First-principles data

Task: estimate the r²SCAN+rVV10 result for the (001) surface of NaAu(CN3S2)2·3H2O (space group P-1) (ending in H over O).
Answer: vertical relaxation of surface hydrogen (negative towards the centre of the slab) 0.02 Å

Task: estimate the r2SCAN meta-GGA result for the (111) facet of B2 AuZn (outermost layer a half layer of Au, subsurface Zn).
Answer: vertical relaxation of surface gold (negative towards the centre of the slab) -0.45 Å

Task: estimate the r2SCAN meta-GGA result for the (100) facet of COZr4 (space group No. 10) (outermost layer 2 Zr, subsurface CO).
Answer: vertical relaxation of surface zirconium (negative towards the centre of the slab) -0.06 Å

Q: What does r2SCAN meta-GGA give for the (10-1) facet of BCl2H4KZn (space group No. 11) (outermost layer Cl, subsurface H and ZnBH2)?
A: The vertical relaxation of surface chlorine (negative towards the centre of the slab) is -0.24 Å.

Q: What does r2SCAN meta-GGA give for the (110) facet of B6O12SZn4 (space group No. 217) (outermost layer a half layer of B, subsurface 2 O)?
A: The vertical relaxation of surface boron (negative towards the centre of the slab) is -0.24 Å.

Task: estimate the r2SCAN meta-GGA result for the (0001) surface of Zr6CN (space group P-31c) (ending in half a plane of N over 3 Zr).
Answer: vertical relaxation of surface nitrogen (negative towards the centre of the slab) -0.44 Å

Task: estimate the r²SCAN+rVV10 result for the (20-1) facet of AsSb2Se2 (space group No. 12) (outermost layer Sb, subsurface SbAsSe).
Answer: vertical relaxation of surface antimony (negative towards the centre of the slab) -0.09 Å

Q: What does r2SCAN meta-GGA give for the (011) surface of TaNb2B4 (space group Immm) (ending in half a plane of Ta over Nb)?
A: The vertical relaxation of surface tantalum (negative towards the centre of the slab) is -0.21 Å.

Task: estimate the r²SCAN+rVV10 result for the (101) facet of AsTeY (space group No. 62) (outermost layer YTe, subsurface Te).
Answer: vertical relaxation of surface yttrium (negative towards the centre of the slab) -0.36 Å and vertical relaxation of surface tellurium (negative towards the centre of the slab) 0.14 Å

Task: estimate the r2SCAN meta-GGA result for the (110) surface of SmAu2In (space group Fm-3m) (ending in SmAu2In over SmAu2In).
Answer: vertical relaxation of surface samarium (negative towards the centre of the slab) 0.00 Å, vertical relaxation of surface gold (negative towards the centre of the slab) -0.01 Å and vertical relaxation of surface indium (negative towards the centre of the slab) 0.01 Å

Task: estimate the r2SCAN meta-GGA result for the (010) surface of Rb2ZnH4 (space group Pnma) (ending in H over Rb2ZnH2).
Answer: vertical relaxation of surface hydrogen (negative towards the centre of the slab) -0.09 Å

Task: estimate the r2SCAN meta-GGA result for the (110) surface of Ca5Au3 (space group I4/mcm) (ending in half a plane of Ca4Au2 over Au).
Answer: vertical relaxation of surface calcium (negative towards the centre of the slab) -0.31 Å and vertical relaxation of surface gold (negative towards the centre of the slab) -0.29 Å